First-principles data

Formula	Symmetry	System	Functional	Remark	Result
α-quartz SiO2	P3221	S on O's site next to interstitial H, net spin 1 μB at charge 0 and 0 μB at charge -1, in a metastable form at charge 0	r2SCAN meta-GGA	one charge is never the lowest (negative U); such energies were too low in their lab check	vertical emission energy if radiative (electron capture at charge 0) 2.12 eV; vertical photoionization energy (electron release from charge -1) 4.74 eV; vertical emission energy if radiative (hole capture at charge -1) 1.87 eV; vertical photoionization energy (hole release from charge 0) 4.49 eV
amorphous InGaZnO4 (cooled at 3 K/ps)	-	O atom (neighbours Ga at 1.81 Å (which has 4 O), In at 2.15 Å (5 O), In at 2.17 Å (7 O)), defect-free, quenched sample 6, 1 eV broadening, energy scale calibrated to ZnO's measured peak	r2SCAN with half a core hole	such values missed their lab check; a learned potential made the glass	onset of the O K-edge absorption (where the cross-section reaches 0.25 Mb) 531.45 eV; centroid of the O K-edge absorption (over 528 to 548 eV) 538.65 eV; peak energy of the O K-edge absorption (1st of 3 peaks) 535.0 eV; peak energy of the O K-edge absorption (2nd of 3 peaks) 538.7 eV; peak energy of the O K-edge absorption (3rd of 3 peaks) 544.9 eV
monoclinic gallium(III) oxide	-	Au_Ga defect, on the Ga site with 6 O neighbours at a mean 2.00 Å, net spin 0 μB at charge +2 and 1 μB at charge +1	HSE06 hybrid DFT	such energies were too low in their lab check	vertical emission energy if radiative (electron capture at charge +2) 1.51 eV; vertical photoionization energy (electron release from charge +1) 4.10 eV
h-boron nitride	P63/mmc	V_N-Be_B complex, at the measured lattice, charge -1, spin 1/2, about C2v symmetry, nucleus: N with 3 B at 1.46 to 1.52 Å, 1.52 Å from the atom with the most spin, mean of 2 alike	HSE06 hybrid DFT	-	principal ¹⁴N hyperfine value (smallest in size) -1.35 MHz; principal ¹⁴N hyperfine value (middle in size) -3.05 MHz; principal ¹⁴N hyperfine value (largest in size) -3.30 MHz; core-polarization part of the isotropic ¹⁴N hyperfine coupling -0.05 MHz
zinc-blende InP	F-43m	Mg on In's site next to P on In's site, charge 0, spin 1/2, about C1 symmetry, nucleus: P with 1 P at 2.27 Å and 3 In at 2.61 to 2.68 Å, 4.0 Å from the atom with the most spin	HSE06 hybrid DFT	the isotropic part lacks core polarization	principal ³¹P hyperfine value (smallest in size) 60.1 MHz; principal ³¹P hyperfine value (middle in size) 63.6 MHz; principal ³¹P hyperfine value (largest in size) 111 MHz
BN cluster model B(NH2)2–NHB(NH2)2 undergoing B–N bond cleavage by acid hydrolysis with H3O⁺ (aq)	-	3 further explicit waters, etchant at 1 mol/L, associative path	ωB97M-V/C-PCM//B3LYP-D4	this method missed its lab check; in ωB97M-V/SMD it lies below a neighboring minimum, so is no barrier from that side	Gibbs energy of the fourth transition state relative to the separated reactants (H transfer, 25 °C) -17.4 kJ/mol; Gibbs energy of the fifth transition state relative to the separated reactants (H transfer, 25 °C) -25.6 kJ/mol
TaAs	I41md	free-standing 1.17 nm thick (001) film, 8 atomic layers, unlike faces with the top one Ta-terminated, with 8.4 O atoms/nm² adsorbed in an ordered layer on the top face	r2SCAN meta-GGA	not checked against measurements; for the clean film: magnetic here, unlike the bulk, perhaps spuriously	adsorption energy per O atom (against ½ O2, negative if bound, without zero-point energy) -4.77 eV
ordered In0.125Al0.875N	Cm	Li_In defect, an ordered alloy	DD-RSH-CAM	a further charge may be stable	highest stable charge 4 e; lowest stable charge -2 e
fluorinated monoclinic HfO2(-111) with a surface F density of 18.3 × 10¹⁴ cm⁻²	-	N atom (bonded to 2 H and N, and to Hf of the surface; donating an H bond to F; one of 2 alike) of intact adsorbed N2H4, coverage 0.76 per nm²	r2SCAN on r2SCAN+rVV10 geometries	the surface is metastable, as it has a lower form; a bond of the surface opens	Bader charge of N (ground state) -0.89 e; Bader charge of N (with the core hole, counting its charge) -0.96 e; adsorbate's gain of Bader electrons with the core hole (which overstates the charge transfer) 0.23
Si(110) with an overlayer of SiO2	-	Si atom (bonded to 3 O at 1.62 to 1.64 Å and 1 Si at 2.43 Å; 1.4 Å from the defect's centre; 3.6 Å into the amorphous SiO2 from the interface) at an O vacancy (charge 0; 3.4 Å into the amorphous SiO2 from the interface) in a stack	PBEsol ΔSCF on HSE06 geometries	atoms' shifts narrowly missed their lab check; one small model of the interface; the frozen core made Si's shifts 12% too large in test molecules	core-level Si 2p binding-energy shift (relative to the same atom without the defect) -0.57 eV; initial-state part of the Si 2p shift (relative to the same atom without the defect) -0.10 eV; final-state (screening) part of the Si 2p shift (relative to the same atom without the defect) -0.47 eV
ordered Hf0.5Zr0.5O2	Pc	W_Hf-Si_Hf complex, an ordered alloy, in its lowest form at each charge	HSE06 hybrid DFT	the supercell may bias an open shell's anisotropy; not checked against measurements	change in formation energy at a hydrostatic volume change of -1.5% (charge +1, Fermi level at the valence band top) -69 meV; change in formation energy at -1% strain under uniaxial stress along [100] (charge +1, Fermi level at the valence band top) 80 meV; change in formation energy at +1% strain under uniaxial stress along [100] (charge +1, Fermi level at the valence band top) -110 meV
(0001)-oriented α-Al2O3 with its surface hydroxylated to 15.3 bridging OH per nm²	-	C atom (in a molecule with no bond to the surface; bonded to 3 H and C) of intact adsorbed SiMe3(OEt), coverage 0.73 per nm²	HSE06 ΔSCF on r2SCAN+rVV10 geometries	not checked against measurements	core-level C 1s binding-energy shift (relative to C bonded to 3 H and C in gaseous SiMe3(OEt)) -0.81 eV
rhodium silicide (RhSi)	Pnma	bound S–vacancy pair, with the vacancy on the Rh site,, S next to 4 Si and 1 Rh, including the vacancy's formation, S taken from S2 gas, removed Rh referred to the pure element	r2SCAN meta-GGA	not checked against measurements	solution energy (without zero-point energy) 2.62 eV; solution energy (with zero-point energy) 2.65 eV
gallium(III) nitride (GaN)	-	Sn_Ga-S_N complex, net spin 0 μB at charge +2 and 1 μB at charge +1, in a metastable form at charge +2	HISS	the pair isn't bound at some charges; from an extrapolated curve; such values missed their lab check	relaxation energy (charge +1, from the geometry of charge +2) 0.97 eV; Huang Rhys factor (charge +1, from the geometry of charge +2) 32
a-In–Ga–Zn–O with cation ratio In:Ga:Zn = 3:1:2	-	In atom (bonded to 6 O; 3.43 Å from the defect) at interstitial H (charge +1; as a hydroxyl; nearest metals In at 2.5 Å, Ga at 2.5 Å, In at 2.6 Å, In at 2.7 Å and Zn at 2.8 Å)	r2SCAN meta-GGA	such values missed their lab check, which had only other elements; a learned potential made the glass	quadrupole coupling C_Q of ¹¹⁵In 112 MHz; field-gradient asymmetry η 0.31
N replacing O near the interface of an amorphous HfO2 layer on amorphous In3GaZn2O8	-	6.4 Å into the amorphous In3GaZn2O8 from interface 1	TASK	one site in one model; the glass itself may hold the carrier; includes a wider rearrangement of the stack; its depth differs with its charge; the same calculation in HSE06 missed its lab check	transition level above valence band of amorphous In3GaZn2O8 (+5/+4) 0.29 eV; transition level above valence band of amorphous In3GaZn2O8 (+4/+2) 0.32 eV
N(CH3)4⁺-assisted Si–N cleavage by aqueous OH⁻ in the Si(CH3)2(NH2)-NHSiH3 model of SiCN	-	3 further explicit waters, etchant at 1 mol/L, its parts already together, associative path	ωB97M-V/C-PCM//B3LYP-D4	this method missed its lab check; the change with temperature is unreliable; ωB97M-V's Si-N barriers are far below those from measured etch rates	log10 of the Eyring rate per bond in s⁻¹ (80 °C, 1 mol/L of preassociated etchant) -1.6
rutile stannic oxide	P42/mnm	Sb_Sn-In_Sn complex, charge +1, spin 1/2, about Cs symmetry, nucleus: Sn with 6 O at 2.05 to 2.08 Å, 4.77 Å from the atom with the most spin, mean of 2 alike	HSE06 hybrid DFT	the isotropic part lacks core polarization	isotropic ¹¹⁹Sn hyperfine coupling a 16.9 MHz; axial ¹¹⁹Sn hyperfine coupling b (A∥ = a + 2b) -0.87 MHz
Si dangling bond with three Si back-bonds in the near-interface region of Si(001) covered by HfSiO4	-	0.5 Å into the Si from interface 2, the lower (001) face of Si against HfSiO4, total charge 0, reaction: Si• + HCl → Si-Cl + H	HISS	one path at one site in one model; the released atom ends up bonded, not free; not checked against measurements	reaction energy (final less initial state) -1.48 eV
β-ZrF4(100) with one added ZrF4 unit	-	reaction Zr(CH3CN)2* + 4 F* → ZrF4(CH3CN)2(g) at the added Zr atom (originally bonded to 6 F), 1.54 nm² cell	rev-vdW-DF2//r2SCAN+rVV10	not checked against measurements	desorption energy of the etch product 2.59 eV
a-In–Ga–Zn–O with cation ratio In:Ga:Zn = 1:1:2	-	Zn atom (bonded to 5 O; 3.20 Å from the defect) at an O vacancy with one H 2.2 Å away (charge -1; as H on metal; the missing O was bonded to 2 Ga and 1 Zn; the metals nearest to the vacant site are Ga at 1.6 Å, Zn at 1.7 Å, Ga at 2.7 Å, Zn at 3.1 Å and Zn at 3.2 Å)	r2SCAN meta-GGA	such values missed their lab check; a learned potential made the glass; metals trap two of the electrons, and in HSE06 such forms are almost never as stable as charge +1; includes a lasting rearrangement of the glass; the sign means little, as η is near 1	quadrupole coupling C_Q of ⁶⁷Zn -30.0 MHz; field-gradient asymmetry η 0.98
gaseous MoCl(NH2)	-	name: amidochloromolybdenum	binary-encounter-Bethe (BEB) theory on G0W0 levels//ωB97X-D3(BJ)	not checked against measurements	peak total electron-impact ionization cross section 12.7 Å²; electron energy at the peak of the ionization cross section 68 eV
ZrC	Fm-3m	Bi migration by the vacancy mechanism, on C's site, paired with a vacancy of C, rich limits set by the pure elements or spontaneous vacancies, ignoring other compounds	r2SCAN meta-GGA	this method missed its lab check; diffusion in real samples may be far faster	activation energy of diffusion with equilibrium vacancies (Zr-rich) 3.42 eV; activation energy of diffusion with equilibrium vacancies (C-rich) 4.56 eV
F-43m AlAs host with magnesium incorporated at 3.12% of the aluminum lattice positions (6.8×10²⁰ cm⁻³)	-	periodic array of neutral dopants, at the undoped r2SCAN lattice, no spin-orbit coupling	HSE06 on r2SCAN geometries	not checked against measurements	number of free holes per dopant 1; calculated band gap of the undoped host 2.086 eV
Rh in place of one Ru atom 2.1 Å below the Al/Ru-terminated RuAl(110) surface	-	-	rev-vdW-DF2	-	height of Rh above the clean surface's top atoms -2.13 Å; displacement of Rh from the lattice site 0.02 Å; distance from Rh to the nearest Al 2.58 Å; distance from Rh to the nearest Ru 2.98 Å; Bader charge of Rh -1.78 e; largest displacement of a host atom 0.02 Å
homogeneous gas-phase protolytic reaction between PtCl2(CO)2 and CH3CH2OH producing Pt(CH3CH2O)Cl(CO)2 and HCl	-	-	r2SCAN-D4//ωB97X-D3(BJ)	the same calculation in ωB97M-V missed its lab check on transition metals' reaction enthalpies	reaction enthalpy at 298 K 64.6 kJ/mol
the reaction MoOCl3* → MoOCl2* + Cl* on Mo(110) precovered with 8.0 Cl per nm²	-	1.12 nm² cell	harmonic transition-state theory on r2SCAN+rVV10//rev-vdW-DF2	the same calculation in rev-vdW-DF2 missed its lab check on clean surfaces' barriers; the layer rearranges into a higher form than its reference, and a lower one may exist; the barrier may be too high, as the path starts above the reactants' lowest state; may be too fast, as any rise to the separated fragments isn't counted	log10 of the forward rate constant in s⁻¹ (200 °C) 4.1; log10 of the forward rate constant in s⁻¹ (300 °C) 5.7; log10 of the forward rate constant in s⁻¹ (400 °C) 6.9
SiCl3CH2CHCH2 adsorbed on the (010) surface of NiSi with mixed Ni/Si termination (lattice parameters b < a < c)	-	-	detailed balance with unit sticking on r2SCAN+rVV10//rev-vdW-DF2	the same calculation in rev-vdW-DF2 missed its lab check on binding energies	log10 of the desorption rate constant in s⁻¹ (200 °C) -6.5; log10 of the desorption rate constant in s⁻¹ (300 °C) -2.0; log10 of the desorption rate constant in s⁻¹ (400 °C) 1.1
aqueous [Fe(C8H4O4)(H2O)4]⁺	-	octahedral, sextet, ligand bound by 2 carboxyl O; ligand, in any protonation state: phthalate	B3LYP-D4/C-PCM with no outer waters	-	O-H bond length of the most positive H 0.973 Å; zero-point energy 540.4 kJ/mol; coordination number of Fe 6
SiH2I2 adsorption complex on clean Al(111)	-	coverage 0.91 per nm², intact	rev-vdW-DF2	-	shortest bond from adsorbate I to surface Al 2.76 Å
AlN(10-10), with one NH2 on each top Al and one H on each top N	-	band of the symmetric N-H stretch of NH2 bonded to Al and Hf (one mode per cell) at the reacting site before the step N-H* + N-Hf(NH2)3* → (N)2Hf(NH2)2* + NH3 (earlier: HfCl4 binds at N-H and loses Cl as HCl, then NH3 replaces the grafted group's Cl with NH2, releasing HCl (three times)), 0.9 nm² cell	DFT (PBEsol)	another conformer than in r2SCAN+rVV10	harmonic wavenumber 3337 cm-1
chlorine diffusion from below toward the Ru(0001) surface	-	1.7 Cl atoms/nm², from its most stable site 2.15 to 4.3 Å deep to that on the surface	r2SCAN+rVV10 on rescaled rev-vdW-DF2 geometries	not checked against measurements; metastable, as a structure with a displaced host atom lies over 1 eV lower; the saddle leads to a state with a displaced host atom; not the effective barrier, as the route passes a lower minimum that would trap the atom	energy of the saddle point relative to the starting site (without zero-point energy) 0.13 eV